Simulation summary

[HSE] boron nitride (BN) (space group #216), S_N-v_B pair, +1 charge state, S = 1/2, symmetry close to Cs (remark: may be spin-contaminated): summed spin population Σρ(B) = 0.03 electrons, summed spin population Σρ(N) = 0.92 electrons, summed spin population Σρ(S) = 0.05 electrons
[r2SCAN on HSE06 geometries] C (space group Fd-3m), B on C's site next to Mg on C's site, charge +1, spin 1, about C3v symmetry: summed spin population Σρ(B) = 0.00 electrons, summed spin population Σρ(C) = 1.89 electrons, summed spin population Σρ(Mg) = 0.11 electrons
[r2SCAN on HSE06 geometries] HfSiO4 (space group I41/amd), B on Si's site next to Y on Hf's site, charge -1, spin 1/2, about Cs symmetry: summed spin population Σρ(B) = -0.01 electrons, summed spin population Σρ(Hf) = 0.00 electrons, summed spin population Σρ(O) = 1.00 electrons, summed spin population Σρ(Si) = 0.00 electrons, summed spin population Σρ(Y) = 0.01 electrons